Within r²SCAN + a Boltzmann size-effect model, CoPtO2 (R-3m) (averaged over orientations, single crystal with fully diffuse surfaces) (remark: not checked against measurements; its bulk resistivity comes from a calculation that missed its lab check) is found to have a resistivity of a 5 nm wide square wire at 295 K of 42400 μΩ cm, a resistivity of a 10 nm wide square wire at 295 K of 21900 μΩ cm, a resistivity of a 20 nm wide square wire at 295 K of 11600 μΩ cm and a resistivity of a 50 nm wide square wire at 295 K of 5510 μΩ cm.